DFT results

* RbH2BrF8 [C2/m]: r2SCAN meta-GGA mean Bader basin volume V_Bader of Rb 27.3 Å3, mean Bader basin volume V_Bader of H 1.1 Å3, mean Bader basin volume V_Bader of Br 9.1 Å3, mean Bader basin volume V_Bader of F 16.4 Å3
* NpIrAl4Si2 [P4/mmm]: r2SCAN meta-GGA mean Bader basin volume V_Bader of Np 22.0 Å3, mean Bader basin volume V_Bader of Ir 39.6 Å3, mean Bader basin volume V_Bader of Al 7.0 Å3, mean Bader basin volume V_Bader of Si 25.6 Å3